Calculated properties

compound; case; theory; remark; result
m-HfO2; complex formed by Al on the Hf site and Sn on the Hf site (AlHf–SnHf), charge 0, spin 1/2, about C1 symmetry, nucleus: O with 1 Al at 1.93 Å and 2 Hf at 2.02 to 2.04 Å, 2.63 Å from the atom with the most spin; DFT-HSE06; a lower, rearranged state exists; "¹⁷O isotropic hyperfine coupling constant -3.37 MHz; ¹⁷O dipolar hyperfine coupling T (A∥ = a_iso + 2T) -4.95 MHz; oxygen-17 quadrupole coupling constant (QCC) -0.62 MHz; nuclear quadrupole coupling asymmetry η 0.37; atomic spin population (Voronoi partitioning) 0.025 electrons; PAW-sphere s spin population of the atom 0.001 electrons"
monoclinic ZrO2; complex formed by N on the O site and Si on the Zr site (NO–SiZr), charge 0, spin 1/2, on the O site with 4 Zr at a mean 2.21 Å, about C1 symmetry, nucleus: O with 3 Zr at 2.07 to 2.17 Å, 2.41 Å from the atom with the most spin; DD-PBE0 on HSE06 geometries; this charge is never the stable one; "¹⁷O isotropic hyperfine coupling constant -44.7 MHz; ¹⁷O dipolar hyperfine coupling T (A∥ = a_iso + 2T) -23.5 MHz; oxygen-17 quadrupole coupling constant (QCC) -1.10 MHz; atomic spin population (Voronoi partitioning) 0.140 electrons"
corundum (Al2O3); complex formed by Ga on the Al site and N on the O site (GaAl–NO), charge +2, spin 1/2, about C1 symmetry, nucleus: O with 4 Al at 1.84 to 2.01 Å, 2.41 Å from the atom with the most spin; r2SCAN on HSE06 geometries; in a test radical the isotropic part was over 25% off the all-electron value; "¹⁷O isotropic hyperfine coupling constant -18.0 MHz; ¹⁷O dipolar hyperfine coupling T (A∥ = a_iso + 2T) -15.4 MHz"